compound  system  theory  remark  shortest adsorbate-surface Mo-Mo bond length [Å]  smallest bond length between Cl of the adsorbate and Mo of the surface [Å]  smallest bond length between O of the adsorbate and Mo of the surface [Å]  maximum Mo-Cl bond length within the adsorbate [Å]  Mo-O bond length of the adsorbed species [Å]
MoOCl4 on Cl/Mo(321) at an Cl precoverage of 7.2 atoms/nm²  surface cell area 1.11 nm²  rev-vdW-DF2  an adsorbed state may be short-lived; it may split as it lands  2.55  2.44  2.00  2.55  1.97